Calculated properties

crystal	case	method	remark	result
a free-standing (110) film of 7 cation layers cut from polar orthorhombic (Pca21) HfO2	polar axis c, bare	PBEsol on r²SCAN+rVV10 geometries	not checked against measurements	surface energy (mean of both faces) 1.77 J/m2; energy relative to the bulk monoclinic (P21/c) phase 637.6 meV per cation; energy of the crystal that it was cut from relative to the bulk monoclinic (P21/c) phase 60.0 meV per cation; magnitude of the difference between its faces' vacuum levels 0.13 eV
free-standing (101) slab of tetragonal (P42/nmc) Hf0.5Zr0.5O2 with 5 cation layers	(hkl) in the 3.6 × 3.6 × 5.2 Å cell setting, Hf/Zr ordered in alternate planes, in-plane εxx = εyy = +1.5%, no adsorbates	PBEsol on r²SCAN+rVV10 geometries	not checked against measurements; it may have no barrier to the lower form; only metastable	surface energy (mean of both faces, relative to the equally strained crystal) 1.27 J/m2; energy relative to the bulk monoclinic (P21/c) phase without strain 485.4 meV per cation; vacuum level at the polarization's positive face minus that at its negative face -0.06 eV